Calculated properties

rhombohedral Pd₃Ni₃Ag₂AuSn₆ (No. 146) ((10-10) biaxial strain, ε = -2%) was studied in HSEsol, where its average volume per atom equals 17.1 Å3/atom.